{"compound": "BaAu2O4", "space_group": "I41/a", "method": "the study of doping limits (r2SCAN, against HSE06's band edges)", "n-type Fermi-level pinning position below the conduction band edge [eV]": -0.35}
{"compound": "LaY2Ge2Te", "space_group": "Pmmn", "method": "r2SCAN", "density [g/cm^3]": 6.10, "atomisation energy per atom [eV/atom]": 4.88, "total DOS at the Fermi energy [per eV per atom]": 0.516}
{"compound": "ZnCoO3", "space_group": "C2/c", "method": "HSE06", "largest local moment [μB]": 0.85, "spontaneous magnetization [T]": 0.00, "energy of the lowest non-ferromagnetic order relative to the ferromagnetic state [meV per magnetic atom]": -7}
{"compound": "NaTi7V7O24(SO4)", "space_group": "P1", "method": "HSE06", "net magnetic moment μ [Bohr magnetons per atom]": 0.23}
{"compound": "calcite-type AlBO3", "space_group": "R-3c", "method": "HSE06", "calculated electronic band gap [eV]": 7.96}
{"compound": "Pb2HfO6", "space_group": "P42/mnm", "system": "(101) surface", "method": "r2SCAN", "surface energy σ [J m-2]": 1.15}
{"compound": "Na5WSbSe8 (102) surface", "space_group": "P-4", "method": "r2SCAN+rVV10", "remark": "perhaps lowered by a distortion", "surface energy σ [J m-2]": 0.40}
{"compound": "MgVO2", "space_group": "I4_1/amd", "method": "HSE06", "mean atomic volume [Å3/atom]": 9.6}